At the r²SCAN+U level, Li₃TiV₂O₆ in P1̄, triclinic shows an average Bader charge of Li of 0.90 e, an average Bader charge of Ti of 2.29 e, an average Bader charge of V of 1.70 e and an average Bader charge of O of -1.40 e.
At the r²SCAN+rVV10 level, Cu₂SnTe₄ in I4̄2m, tetragonal shows an average Bader charge of Cu of 0.19 e, an average Bader charge of Sn of 0.72 e and an average Bader charge of Te of -0.28 e.
At the r²SCAN+rVV10 level, La₃SbN in P4/mbm, tetragonal shows an average Bader charge of La of 1.25 e, an average Bader charge of Sb of -1.90 e and an average Bader charge of N of -1.85 e.
At the DFT (r2SCAN) level, double perovskite Ca₂TiSiO₆ shows an average Bader charge of Ca of 1.62 e, an average Bader charge of Ti of 2.34 e, an average Bader charge of Si of 3.35 e and an average Bader charge of O of -1.49 e.
At the DFT (r2SCAN) level, AgGaCr₄Se₈ in F4̄3m, cubic shows an average Bader charge of Ag of 0.35 e, an average Bader charge of Ga of 1.09 e, an average Bader charge of Cr of 1.26 e and an average Bader charge of Se of -0.81 e.
At the DFT (r2SCAN) level, La₂Mg₁₅Ag₂ in R3̄m, rhombohedral shows an average Bader charge of La of 1.18 e and an average Bader charge of Ag of -1.64 e.
At the r²SCAN+U level, BaPuO₄(OH)·H₂O in P1̄, triclinic shows an average Bader charge of Ba of 1.69 e, an average Bader charge of Pu of 2.79 e, an average Bader charge of O of -1.05 e and an average Bader charge of H of 0.61 e.
At the DFT (r2SCAN) level, LaN in F-43m shows an average Bader charge of La of 1.77 e and an average Bader charge of N of -1.77 e.
According to DFT (r2SCAN), AuIrSe₂ in R3̄m, rhombohedral has an average Bader charge of Au of 0.03 e, an average Bader charge of Ir of 0.29 e and an average Bader charge of Se of -0.16 e.
According to DFT (r2SCAN), Mn₂Ga₂Si in P3̄m1, trigonal has an average Bader charge of Mn of 0.15 e, an average Bader charge of Ga of 0.01 e and an average Bader charge of Si of -0.31 e.
At the DFT (r2SCAN) level, Ba₇Au₄O in C2/m, monoclinic shows an average Bader charge of Ba of 1.15 e, an average Bader charge of Au of -1.64 e and an average Bader charge of O of -1.46 e.
According to DFT (r2SCAN), PrY3S6 in P21/m has an average Bader charge of Pr of 1.98 e, an average Bader charge of Y of 2.04 e and an average Bader charge of S of -1.35 e.
At the r²SCAN+U level, Li3MnV(P2O7)2 in P1 shows an average Bader charge of Li of 0.91 e, an average Bader charge of Mn of 1.61 e, an average Bader charge of V of 2.07 e, an average Bader charge of P of 3.88 e and an average Bader charge of O of -1.57 e.
According to DFT (r2SCAN), BiSbO4 in P21/c has an average Bader charge of Bi of 2.05 e, an average Bader charge of Sb of 3.06 e and an average Bader charge of O of -1.28 e.
According to DFT (r2SCAN), TaVGe4 in C2/m has an average Bader charge of Ta of 0.99 e, an average Bader charge of V of 0.95 e and an average Bader charge of Ge of -0.49 e.
At the DFT (r2SCAN) level, Y3Ni2Ru in P4/mmm shows an average Bader charge of Y of 1.50 e, an average Bader charge of Ni of -1.40 e and an average Bader charge of Ru of -1.69 e.
At the DFT (r2SCAN) level, RuSi₂ in Cmce, orthorhombic shows an average Bader charge of Ru of -1.00 e and an average Bader charge of Si of 0.50 e.
According to r²SCAN+U+rVV10, MnIn₅Br₈ in R3m, rhombohedral has an average Bader charge of Mn of 1.30 e, an average Bader charge of In of 0.81 e and an average Bader charge of Br of -0.67 e.
According to DFT (r2SCAN), Mg16GaAl12 in R3m has an average Bader charge of Mg of 1.38 e, an average Bader charge of Ga of -0.92 e and an average Bader charge of Al of -1.77 e.
At the r²SCAN+rVV10 level, C3H8N2S2 in P21/c shows an average Bader charge of C of 0.27 e, an average Bader charge of H of 0.26 e, an average Bader charge of N of -1.21 e and an average Bader charge of S of -0.26 e.
According to DFT (r2SCAN), AgAl in P4/nmm has an average Bader charge of Ag of -0.91 e and an average Bader charge of Al of 0.91 e.
At the DFT (r2SCAN) level, V2CoRh9 in P4/mmm shows an average Bader charge of V of 1.30 e, an average Bader charge of Co of 0.49 e and an average Bader charge of Rh of -0.34 e.
According to DFT (r2SCAN), BaPt2GeSb in P21/m has an average Bader charge of Ba of 1.30 e, an average Bader charge of Pt of -0.95 e, an average Bader charge of Ge of 0.27 e and an average Bader charge of Sb of 0.33 e.
According to DFT (r2SCAN), scandia (Sc₂O₃) in R3̄c, rhombohedral has an average Bader charge of Sc of 2.09 e and an average Bader charge of O of -1.40 e.